compound	symmetry	system	functional	remark	ω_max(Γ) [1/cm]
In₃Na₃SeS₅	P31m	P = 1.5 GPa	DFT-r2SCAN	without LO-TO splitting	290
ZnRhIrSi	F4̄3m	-	DFT-HSE06	without LO-TO splitting	256